DFT results

(100)-oriented Pd3Bi surface in Pmma, No. 51, film thickness 16.4 Å by HSE06 -> calculated band gap 0.0 eV
Ca4YIn5 in P4/mmm, No. 123 by HSE06 -> calculated band gap 0.0 eV
RhAsS in Pca21, (010) surface, 11.5 Å film by HSE06 -> calculated band gap 0.8 eV; vs lab value: bulk RhAsS (phase not stated): band gap = 1.2 eV
Hf4GaAsN2 in P-6m2, (11-20) surface, 8.2 Å film by PBEsol -> calculated band gap 0.0 eV